Calculations on a phosphorus substitutional on silicon next to a hafnium substitutional on silicon (PSi–HfSi) in alpha-quartz O₂Si (charge 0, spin 1/2, about C1 symmetry, nucleus: Si with 4 O at 1.61 to 1.62 Å, 3.04 Å from the atom with the most spin) with PBEsol on HSE06 geometries (remark: this charge is never the stable one) yield a net spin within the atom's Voronoi cell of 0.015 electrons.
Calculations on one Li atom on free-standing pristine monolayer 1H-WSe2, at 2% biaxial tension (at the transition state for passing through) with r2SCAN+rVV10 yield a structural deformation energy of the sheet of 2.11 eV.
With DD-PBE0 on HSE06 geometries, we obtain for an oxygen self-interstitial next to a chlorine substitutional on oxygen (Oᵢ–Cl_O) in sapphire (Al₂O₃) (charge 0, spin 1/2, about C1 symmetry, nucleus: Cl with 4 Al at 2.16 to 2.31 Å, part of the defect, 3.12 Å from the atom with the most spin) (remark: this charge is never the stable one; the isotropic part lacks core polarization) an a_iso(³⁵Cl) of -3.06 MHz and a b(³⁵Cl) (with A∥ = a + 2b) of 0.14 MHz.
With transition-state theory with Eckart tunneling on ωB97M-V//ωB97X-D3(BJ), we obtain for gas-phase ligand exchange between WOF₄ and SiCl(CH₃)₃ to form WOClF₃ and SiF(CH₃)₃ (remark: not checked against measurements) a log10 of the fraction of collisions leading to reaction at 100 °C (high-pressure limit) of -13.5, a log10 of the fraction of collisions leading to reaction at 200 °C (high-pressure limit) of -11.9, a log10 of the fraction of collisions leading to reaction at 300 °C (high-pressure limit) of -10.8 and a log10 of the fraction of collisions leading to reaction at 400 °C (high-pressure limit) of -10.1.
With PBEsol ΔSCF on r2SCAN+rVV10 geometries, we obtain for a C atom (in C5H16NSi, which has no bond to the surface; bonded to 3 H and Si; one of 3 alike) of reacted SiMe3(NMe2) (turned into C5H16NSi (with H from the slab, with no bond to the surface)) on zinc-blende ZnS(110) with a monolayer of H₂S (one per top-layer Zn) that is one-third dissociated to SH and H (surface concentration Γ = 0.82 nm⁻²) (remark: not checked against measurements; the surface is metastable, as it has a lower form; other products may be lower) a C 1s core-level shift (CLS) from the C site with 3 H and one Si as nearest neighbors in an isolated DMATMS molecule of 0.71 eV.
Calculations on Si_ads on the Si/W-terminated (110) surface of WSi₂ (C11b) (ideal, unreconstructed surface) with r2SCAN (remark: this method missed its lab check on pure metals' adatoms; this ideal face wouldn't be stable in equilibrium) yield a migration barrier parallel to [1̄10] of 0.68 eV and a migration barrier perpendicular to [1̄10] of 0.68 eV.
With r2SCAN+rVV10, we obtain for the band of the S-H stretch of weakly hydrogen-bonded SH bonded to Ge (3 modes per cell) on Ge(100)-(2×1), with one SH and one H on each dimer, and every SH on the same side of the row (1.3 nm² cell) (remark: rough for a hydrogen-bonded group) an anharmonic vibrational frequency in the Morse approximation of 2466 cm^-1.
With G0W0@ωB97X-D3(BJ)//ωB97X-D3(BJ), we obtain for gaseous SnMeI (name: iodo(methyl)tin) (remark: not checked against measurements) a vertical ionization energy from occupied level 2 (counted from the HOMO, degenerate levels as one) of 9.7 eV, a vertical ionization energy from occupied level 3 (counted from the HOMO, degenerate levels as one) of 10.6 eV, a vertical ionization energy from occupied level 4 (counted from the HOMO, degenerate levels as one) of 14.2 eV, a vertical ionization energy from occupied level 5 (counted from the HOMO, degenerate levels as one) of 14.8 eV, a vertical ionization energy from occupied level 6 (counted from the HOMO, degenerate levels as one) of 20.8 eV and a vertical ionization energy from occupied level 7 (counted from the HOMO, degenerate levels as one) of 22.1 eV.
With LAK on r2SCAN geometries, we obtain for anatase TiO₂ (I41/amd) doped with H on 0.781% of the O sites (4.6×10²⁰ cm⁻³) (non-SOC calculation, ordered array of neutral impurities, host at its undoped r2SCAN lattice constants) (remark: the same calculation in HSE06 missed its lab check) an optical effective mass along the c axis (undoped host, rigid bands, same electron concentration) of 5.13 m₀ and a Drude effective mass transverse to the c axis of the dopant-free host with the same number of electrons in rigid bands of 0.563 m₀.
With HSE06 on r2SCAN+rVV10 geometries, we obtain for perovskite-type BaTiO₃ in which strontium replaces 2 of the barium atoms and hafnium replaces 2 of the titanium atoms in 8 formula units (one SQS realization, zero-stress geometry, s.g. Cm) (remark: not checked against measurements) a calculated energy gap of 3.97 eV.
With RPBE, we obtain for 5-atom Nb nucleus on an Ag(111) substrate (lowest-energy structure found, unreacted with the surface) (remark: the same calculation in r2SCAN+rVV10 missed its lab check) a cluster binding energy per atom vs. separated adatoms on the surface (positive = bound) of 2.39 eV, an adatom detachment energy (one atom, final state an isolated adatom) of 2.89 eV, an E_form per atom (vs. bulk metal) of 1.85 eV, an E_b = (E_slab + n E_atom − E_cluster/slab)/n of 4.54 eV and an energy to split into supported clusters of 3 and 2 atoms of 2.78 eV.
Calculations on the reaction SiH2I2* → SiHI2* + H* on Ru/Si-terminated CsCl-type RuSi(110) precovered with 2.1 tmm per nm² (0.97 nm² cell, tmm: trimethylenemethane) with harmonic transition-state theory on optB88-vdW//rev-vdW-DF2 (remark: the same calculation in rev-vdW-DF2 missed its lab check on clean surfaces' barriers; the surface itself rearranges; the layer rearranges into a higher form than its reference, and a lower one may exist; it may split as it lands; the barrier may be too low, as DFT didn't follow the whole path) yield a decadic logarithm of the forward rate coefficient in s⁻¹ at 200 °C of 12.2, a decadic logarithm of the forward rate coefficient in s⁻¹ at 300 °C of 12.3 and a decadic logarithm of the forward rate coefficient in s⁻¹ at 400 °C of 12.4.
With PBEsol on HSE06 geometries, we obtain for a vacancy on the oxygen sublattice next to a tantalum substitutional on zirconium (VO–TaZr) in monoclinic O₂Zr (charge 0, spin 1/2, on the O site with 4 Zr at a mean 2.21 Å, about C1 symmetry, nucleus: Ta with 6 O at 2.03 to 2.22 Å, part of the defect and with the most spin) a net spin within the atom's Voronoi cell of 0.461 electrons.
Calculations on one NH3 molecule in GeO₂ with an amorphous structure (energetically preferred site in one glass model, centered 2.58 Å from the nearest atom of the unperturbed network, closest approach N–Ge at 2.02 Å) with rev-vdW-DF2 on r2SCAN+rVV10 geometries (remark: not checked against measurements; a learned potential made the glass) yield an incorporation energy relative to the isolated gas species (negative if bound) of -1.77 eV.
Calculations on an O vacancy (charge -1; spin moment 1 μB; 0.4 Å into the amorphous SiO2 from the interface; nearest its centre are Si at 1.4 Å, Si at 1.5 Å and O at 2.2 Å) in a stack of Si₃N₄ with an overlayer of SiO₂ with PBEsol on HSE06 geometries (remark: atoms' shifts narrowly missed their lab check; one small model of the interface; the carrier is trapped on other atoms nearby) yield an O 1s ΔBE due to the defect (initial state, single atom, r = 2.7 Å from the defect centre) of -0.61 eV, a N 1s ΔBE due to the defect (initial state, single atom, r = 2.7 Å from the defect centre) of -1.19 eV, an O 1s ΔBE due to the defect (initial state, single atom, r = 2.9 Å from the defect centre) of -0.33 eV, a Si 2p ΔBE due to the defect (initial state, single atom, r = 3.3 Å from the defect centre) of -1.44 eV, a Si 2p ΔBE due to the defect (initial state, single atom, r = 3.4 Å from the defect centre) of -0.40 eV and a N 1s ΔBE due to the defect (initial state, single atom, r = 3.6 Å from the defect centre) of -0.52 eV.
Calculations on ethanol adsorbed on clean Re(0001) (0.95 intact molecules per nm²) with vdW-DF2 yield a shortest O_ads–Re_surf bond distance of 2.46 Å.
Calculations on the second transition state in the aqueous cleavage of the Si-O bond of Si(C(CH3)3)(OH)2-OSiH3 (a cluster model of a low-k film or a silane's monolayer) by HF (3 further explicit waters, etchant at 1 mol/L, associative path; at this point: H transfer) with ωB97M-V/SMD//B3LYP-D4 yield a Wiberg bond index of the Si–O bond to the leaving group of 0.42, a net atomic charge of the silicon centre from intrinsic atomic orbitals of 1.79 e and an IAO charge q(O) of the leaving atom of -0.92 e.
With PBEsol on r2SCAN geometries, we obtain for Re migration by the vacancy mechanism in W (space group Pm-3n) (on W's site, paired with a vacancy of W) (remark: not checked against measurements) an E_m along [100] of 3.04 eV, an upper bound on the migration barrier for three-dimensional diffusion of 3.24 eV, an E_saddle,max (solute hops) − E_min (solute–vacancy pair) of 3.04 eV and an impurity–vacancy binding energy (positive if attractive) of 0.05 eV.
Calculations on an O atom (bonded to 3 Ga and 1 Zn; 3.72 Å from the defect) at an O vacancy holding two H (charge +2; as one H on metal and a hydroxyl; the missing O was bonded to 2 Ga and 1 Zn; nearest metals Ga at 1.7 Å, Ga at 1.9 Å, Zn at 2.3 Å, Zn at 2.7 Å and Ga at 3.4 Å) in amorphous oxide of Ga and Zn in the atomic ratio 1:1 with HSE06 on r2SCAN geometries (remark: such values missed their lab check; a learned potential made the glass) yield a ¹⁷O QCC (C_Q) of 4.05 MHz.
Calculations on diffusion of indium-site yttrium via indium vacancies in zinc-blende InP (space group F4̄3m) (path: the lowest for long-range travel, charge -3) with HSE06 (remark: a rival form or path lies close; the same calculation in r2SCAN missed its lab check) yield a migration volume ΔV_m = ∂E_m/∂P of -2.0 Å³, a biaxial strain sensitivity of the activation energy for migration, (001) plane, tension positive, signed minimum over orientations of -42 meV/%, a strain derivative of the migration barrier for biaxial strain in the (001) plane (tensile positive), maximum over orientations of 92 meV/%, a lowest (signed) strain coefficient of the migration energy among orientations, under uniaxial tension along [110] of -27 meV/% and a maximum strain derivative of the migration barrier over orientations, uniaxial stress along [110] (tensile strain positive) of 81 meV/%.
With rev-vdW-DF2, we obtain for H loss from SiH₄* to give SiH₃* and H* on the Si-terminated (101̄2) facet of NbSi₂ already carrying 16.3 F adatoms per nm² (lateral cell area: 1.53 nm²) (remark: this method missed its lab check on clean surfaces' barriers; the surface itself rearranges; it may split as it lands; the layer has a lower arrangement that the search missed; the layer rearranges into a higher form than its reference, and a lower one may exist; may include a further rebuilding of the surface) a forward barrier E_a,fwd, referenced to the adsorbed reactant of 1.58 eV.
With r2SCAN+rVV10//rev-vdW-DF2, we obtain for the reaction AlI2* → AlI* + I* on Al-terminated D023-ZrAl3(110) (remark: the same calculation in rev-vdW-DF2 missed its lab check) a forward barrier E_a,fwd, referenced to the adsorbed reactant of 0.18 eV.
With RPBE//rev-vdW-DF2, we obtain for SiH₃I* on Co/Si-terminated CoSi₂(110) (remark: the same calculation in rev-vdW-DF2 missed its lab check) an energy of adsorption (negative = exothermic) of -0.54 eV and a formation energy w.r.t. SiH₄(g) + HI(g) + H₂(g) of -1.16 eV.
With r2SCAN, we obtain for cleavage through a sheet of Te on Ir sites in the (111) plane of Ir (space group Fm-3m) (3.91 Te per nm² or 1 per 4 primitive cells of the plane, neutral cell, cut between atomic planes 2.22 Å apart) (remark: not checked against measurements) a change in unrelaxed cleavage energy per Te atom with respect to the pristine crystal of -2.15 eV, a σ_max of the rigid traction–separation curve of 30.3 GPa and a relative change in cohesive strength (peak traction) vs. the pure crystal of -28.7 %.
Calculations on a magnesium substitutional on boron next to a magnesium substitutional on boron (MgB–MgB) in h-BN (at the measured lattice, charge -1, spin 1/2, about C1 symmetry, nucleus: Mg with 4 N at 1.89 to 2.37 Å, part of the defect, 2.0 Å from the atom with the most spin) with r2SCAN on HSE06 geometries (remark: this charge is never the stable one) yield a magnesium-25 quadrupole coupling constant eQV_zz/h of -15.5 MHz and a net spin within the atom's Voronoi cell of -0.003 electrons.
With r2SCAN+rVV10, we obtain for Se₂W (space group P6₃/mmc) (2H structure, tensile strain applied along [101̄0], other strain components free to relax) a volume change at 15% tensile strain of 8.9 %, a volume change at 17.5% tensile strain of 10.5 %, a volume change at 20% tensile strain of 12.0 %, a volume change at 22.5% tensile strain of 13.4 %, a volume change at 25% tensile strain of 14.7 % and a volume change at 27.5% tensile strain of 16.3 %.
Calculations on aqueous [In(C5H7O2)2(H2O)2]⁺ (octahedral, singlet, ligand bound by 4 carbonyl O; ligand, in any protonation state: acetylacetonate) with ωB97M-V/SMD//B3LYP-D4 with 12 explicit outer waters yield a sum of IAO charges on the outer-shell water molecules of 0.20 e.
Calculations on an O atom (bonded to 3 In and 1 Zn; 3.66 Å from the defect) at interstitial H (charge +1; as a hydroxyl; nearest metals In at 2.5 Å, Ga at 2.5 Å, In at 2.6 Å, In at 2.7 Å and Zn at 2.8 Å) in amorphous In-Ga-Zn oxide (In:Ga:Zn = 3:1:2) with r2SCAN (remark: such values missed their lab check; a learned potential made the glass; the sign means little, as η is near 1) yield a ¹⁷O QCC (C_Q) of -2.02 MHz and an asymmetry η_Q of the quadrupole coupling tensor of 0.94.
With RPBE, we obtain for F diffusion along the coincidence interface between Rh (111) and the N-terminated (0001) face of WC-type TaN (16:13 surface unit cells, twist angle 13.9°, in-plane strain in TaN of 1.5% and 1.5%) (remark: the same calculation in r2SCAN missed its lab check; an idealized interface) a Q ∥ [1̄01] (incl. any defect formation) of 1.70 eV and a Q ∥ [12̄1] (incl. any defect formation) of 1.70 eV.
Calculations on a platinum substitutional on aluminum (PtAl) in AlAs₈Ga₇ (space group F4̄3m) (chemically ordered alloy) with HSE06 yield a nearest-neighbor Pt-As distance (charge state +1) of 2.41 Å, a distance of the Pt atom from the lattice site, charge +1 of 0.12 Å, a nearest-neighbor Pt-As distance (charge state 0) of 2.40 Å, a distance of the Pt atom from the lattice site, charge 0 of 0.10 Å, a nearest-neighbor Pt-As distance (charge state -1) of 2.42 Å and a distance of the Pt atom from the lattice site, charge -1 of 0.11 Å.
Calculations on an interstitial oxygen atom next to tellurium at a substitutional site (Oᵢ–Te_Si) in Si-I (charge +1, spin 1/2, about Cs symmetry, nucleus: Si with 4 Si at 2.35 to 2.36 Å, 5.78 Å from the atom with the most spin, mean of 2 alike) with HSE06 (remark: probably depends on the cell's size; the isotropic part lacks core polarization) yield a smallest-magnitude principal value of the ²⁹Si hyperfine tensor of -22.4 MHz, a median-magnitude eigenvalue of A(²⁹Si) of -22.5 MHz and a largest-magnitude principal value of the ²⁹Si hyperfine tensor of -23.4 MHz.
Calculations on a C atom (in C2H6ClSi; bonded to 3 H and Si; one of 2 alike) of reacted SiMe3Cl (split into C2H6ClSi (on C) and CH3 (on C)) on unpassivated diamond (100) 2×1 with symmetric dimers (surface concentration Γ = 0.99 nm⁻²) with r2SCAN ΔSCF on r2SCAN+rVV10 geometries (remark: its lab check passed, but had no case like this; other products may be lower) yield a C 1s core-level binding energy (CLBE, from the surface's pre-adsorption vacuum level, aligned to one measured peak) of 289.43 eV, a carbon 1s core-electron binding energy shift (ΔCEBE) from the same level in the substrate of -1.52 eV, an initial-state C 1s chemical shift referenced to the substrate signal of -2.28 eV and a final-state relaxation term in BE(C 1s) − BE(substrate C 1s) of 0.76 eV.